Task: estimate the r2SCAN result for NbMnRuSn (space group F-43m).
Answer: formation energy -0.2 eV per atom

Task: estimate the r2SCAN result for Sr2GaGe3 (space group Cm).
Answer: field gradient Vzz (Ga) -0.92 ×10²¹ V/m², field gradient's asymmetry (Ga) 0.67, quadrupole coupling size (Ga) 3.81 MHz and highest NQR line (Ga) 2.04 MHz

Q: What does r²SCAN + spin-orbit coupling give for Bi2F7 (space group P21/m)?
A: The valence spin splitting is 0.00 meV, the valence spin splitting coefficient α is 0.00 eV Å, the conduction spin splitting is 0.00 meV and the conduction spin splitting coefficient α is 0.00 eV Å.

Task: estimate the r2SCAN result for Pb2RhF8 (space group P-1).
Answer: effective density of valence states at 300 K 5e+19 per cm³, distance to the next valence band of its spin 0.15 eV and distance to the valence top of the other spin 0.17 eV